First-principles data

Q: What does ωB97M-V//r2SCAN+rVV10 with a CCSD(T) cluster correction give for the ligand transfer F* + SiCl(CH3)3 → Cl* + SiF(CH3)3, which hands Cl to a top Si atom (originally bonded to 3 O and 1 F) on a-SiO2 with an areal fluorine density of 4.1×10¹⁴ cm⁻² (1.45 nm² cell) (remark: r2SCAN+rVV10 missed its lab check on barriers; one patch of a glass that a learned potential made; the surface is metastable, as it has a lower form)?
A: The energy barrier from the adsorbed state is 1.96 eV, the energy of the transition state relative to the isolated reactants is 1.53 eV, the reverse barrier height referenced to the adsorbed products is 1.57 eV and the overall activation energy with desorption included, taken as the largest climb from any state to a later one is 1.96 eV.

Task: estimate the HISS result for the point defect O_i in ordered Hf0.5Zr0.5O2 in Pc, no. 7 (net spin 0 μB at charge +2 and 1 μB at charge +1, in a metastable form at charge +2) (remark: a lower electronic state was found; one charge is never the lowest (negative U); one vibration describes it poorly; such values missed their lab check).
Answer: Huang–Rhys factor in charge state +2, starting from the geometry of charge state +1 31, effective phonon energy ħΩ in charge state +2, along the +2/+1 configuration coordinate 69 meV, Huang–Rhys factor in charge state +1, starting from the geometry of charge state +2 150 and effective phonon energy ħΩ in charge state +1, along the +2/+1 configuration coordinate 31 meV

Task: estimate the r²SCAN result for scandium-doped HfO2 in the polar Pca2_1 phase, Sc on 12.5% of cation sites with compensating V_O on 3.12% of O sites (clamped to the polar phase's (111) plane at +2% biaxial strain, in its own lowest orientation, one quasi-random Hf28Sc4O62 cell) (remark: not checked against measurements).
Answer: film energy relative to the polar orthorhombic phase (Pca2_1) film 0.0 meV per formula unit

Task: estimate the PBEsol on HSE06 geometries result for P_N–Be_i in wurtzite GaN in P63mc, no. 186 (charge +1, spin 1/2, about Cs symmetry, nucleus: Ga with 4 N at 1.93 to 2.02 Å, 3.74 Å from the atom with the most spin, mean of 2 alike) (remark: this charge is never the stable one).
Answer: C_Q(⁶⁹Ga) 24.3 MHz and net spin within the atom's Voronoi cell 0.011 electrons